LC-ωPBE-D3(BJ)/SMD//B3LYP-D4 gives the aqueous cleavage of the Si-O bond of Si(OH)F2-OSiH3 (a cluster model of SiO2) by water (helped by acetic acid) (with 3 extra explicit water molecules and 1 M etchant, via an associative route) (remark: this method missed its lab check; the change with temperature is unreliable) a log₁₀(k_TST/s⁻¹) per bond (80 °C, [etchant] = 1 M) of 5.7.

rev-vdW-DF2//r2SCAN+rVV10 predicts that the reaction Ru(CO)2* + CO(g) → Ru(CO)3* at the added Ru atom (originally bonded to 3 Ru) on Ru(0001) with an adatom (1.57 nm² cell) (remark: not checked against measurements; a state may be metastable; its electronic state is in doubt) has a reaction energy of the ligand's uptake of -1.96 eV.

HSE06 ΔSCF on r2SCAN+rVV10 geometries gives an O atom (bonded to C and Ti; one of 4 alike) of intact adsorbed Ti(OEt)4 on α-cristobalite SiO2(101) with 4.9 single silanols per nm² (coverage 0.61 per nm²) (remark: not checked against measurements) a core-level O 1s binding-energy shift (relative to O bonded to C and Ti in gaseous Ti(OEt)4) of 0.29 eV.

r2SCAN ΔSCF predicts that an In atom (neighbours O at 2.11, 2.13, 2.30, 2.32 and 2.33 Å; H at 1.82 Å; nearest metal Zn at 3.03 Å; 1.82 Å from the defect) at an O vacancy holding two H (charge 0; as two H on metals; the missing O was bonded to 4 In; nearest metals In at 1.9 Å, In at 2.2 Å, In at 2.4 Å, In at 2.4 Å and Ga at 3.4 Å) in In-Ga-Zn oxide (amorphous, 3:1:2 metal atomic ratio) (remark: not checked against measurements; a learned potential made the glass) has an EB(In 3d) − ⟨EB(In 3d, defect-free film)⟩ of 0.22 eV.

PBEsol predicts that LiIrIn2 (Fm-3m) (remark: not checked against measurements) has a SF, summed over both spins of 31.7 Å⁻², an average carrier speed at the Fermi level of 9.48 ×10⁵ m/s and a DOS at EF of 0.365 states/(eV atom).

r2SCAN gives a free-standing 0.46 nm diameter [010] nanowire of PtSi (Pnma) (4 atoms per repeat, as Pt2Si2) (remark: this method missed its lab check on elements' work functions; the relaxation wasn't fully converged; magnetic here, unlike the bulk, perhaps spuriously) a Φ of 4.42 eV.

transition-state theory with Eckart tunneling on r2SCAN-D4//ωB97X-D3(BJ) gives the gas-phase ligand exchange NbF5 + BCl3 → NbClF4 + BCl2F (remark: not checked against measurements; overstated, as the saddle lies below the reactants) a log₁₀ of the rate coefficient in cm³ molecule⁻¹ s⁻¹ at 100 °C in the high-pressure limit of -14.5, a log₁₀ of the rate coefficient in cm³ molecule⁻¹ s⁻¹ at 200 °C in the high-pressure limit of -14.5, a log₁₀ of the rate coefficient in cm³ molecule⁻¹ s⁻¹ at 300 °C in the high-pressure limit of -14.4 and a log₁₀ of the rate coefficient in cm³ molecule⁻¹ s⁻¹ at 400 °C in the high-pressure limit of -14.4.

harmonic transition-state theory on optB88-vdW//rev-vdW-DF2 predicts that Ta(CH3OH)(CH3O)(NH)* dissociation into Ta(CH3O)(NH)* + CH3OH* on the nitrogen-terminated (10-11) surface of ε-TaN (remark: the same calculation in rev-vdW-DF2 missed its lab check on barriers) has a log10 of the rate constant of the forward reaction in s⁻¹ at 200 °C of 7.2, a log10 of the rate constant of the forward reaction in s⁻¹ at 300 °C of 8.4, a log10 of the rate constant of the forward reaction in s⁻¹ at 400 °C of 9.3 and a log₁₀(k_−1/s⁻¹), reverse step, per site with θ = 1 for each reacting adsorbate, T = 300 °C of 4.0.